Computed values

B2 AlPd in Pm-3m, no. 221 | PBEsol | ρ_calc: 7.87 g/cm^3 | E_hull (compound itself excluded from the hull): 40 meV atom⁻¹ | DOS at the Fermi level: 0.31 per eV per atom; vs expt.: density 7.812 g/cm³ (cubic, phase stable above 1128 K, X-ray)
S4Sn3 in P21/c, no. 14 | r2SCAN+rVV10 | ρ_calc: 4.75 g/cm^3 | E_hull (compound itself excluded from the hull): 120 meV atom⁻¹ | cohesive energy per atom: 3.65 eV/atom